Computed values

Al_Si near the SiO2/Al0.25Ga0.75N heterointerface on the polar faces, 5.9 Å deep in a-SiO2 beyond interface no. 1 (metal-polar Al0.25Ga0.75N(0001)), site bound to 4 O by HSE (remark: one site in one model; this method missed its lab check) -> vertical charge transition level above the Al0.25Ga0.75N VBM (charge 0 → -1) 2.32 eV, Franck-Condon shift in the final state of the 0 → -1 charge transition 1.68 eV, vertical charge transition level above the Al0.25Ga0.75N VBM (charge -1 → 0) 0.00 eV, Franck-Condon shift in the final state of the -1 → 0 charge transition 0.63 eV, configuration coordinate displacement ΔQ for the 0/-1 transition 4.2 amu^½ Å
an Al vacancy near the interface of Si3N4 on the polar faces of Al0.25Ga0.75N, 3.2 Å into the Al0.25Ga0.75N from interface 1, the metal face, (0001), of Al0.25Ga0.75N against Si3N4, at a site bonded to 4 N by HSE (remark: one site in one model; the defect moves or rebonds away from this site; this method missed its lab check) -> vertical charge transition level above the Al0.25Ga0.75N VBM (charge -1 → -2) 2.50 eV, Franck-Condon shift in the final state of the -1 → -2 charge transition 0.67 eV, configuration coordinate displacement ΔQ for the -1/-2 transition 3.3 amu^½ Å